Q: What does DFT-r2SCAN give for In3GaTe4 (space group I422) (+1% (001) biaxial strain)?
A: The energy relative to the unstrained cell is 0.804 meV/atom and the mean in-plane stress, positive in tension is 0.424 GPa.

Q: What does Stillinger-Weber (force field) give for Cd3ZnTe2Se2 (space group Cmm2) (-0.5% (010) biaxial strain)?
A: The energy relative to the unstrained cell is 0.425 meV/atom and the mean in-plane stress, positive in tension is -0.452 GPa.

Q: What does bond-order (force field) give for zinc-blende GaAs (space group F-43m) (+1% (001) biaxial strain)?
A: The energy relative to the unstrained cell is 1.720 meV/atom and the mean in-plane stress, positive in tension is 1.203 GPa.

Task: estimate the PBE+D3(BJ) result for In2SeS (space group R3m) (+1.5% (0001) biaxial strain).
Answer: energy relative to the unstrained cell 2.898 meV/atom and mean in-plane stress, positive in tension 1.115 GPa

Task: estimate the DFT-PBEsol result for alpha-GeTe (space group R3m) (-1.5% biaxial strain in the (0001) plane).
Answer: energy relative to the unstrained cell 3.963 meV/atom and mean in-plane stress, positive in tension -1.591 GPa

Task: estimate the DFT-PBE result for Ga3Al3P4As2 (space group Pmm2) ([010] axis strained uniaxially by +1%).
Answer: energy relative to the unstrained cell 0.745 meV/atom and uniaxial stress, positive in tension 1.201 GPa

Q: What does DFT-PBEsol give for karrooite (MgTi2O5) (+2.25% shear, axes [010] and [001])?
A: The energy relative to the unstrained cell is 1.420 meV/atom and the shear stress is 1.782 GPa.

Q: What does SevenNet-0+D3(BJ) (machine-learned potential) give for WS2 (space group P6_3/mmc) ((0001)-plane biaxial strain: +4.5%, cell clamped out of plane)?
A: The energy relative to the unstrained cell is 57.27 meV/atom and the mean in-plane stress, positive in tension is 10.75 GPa.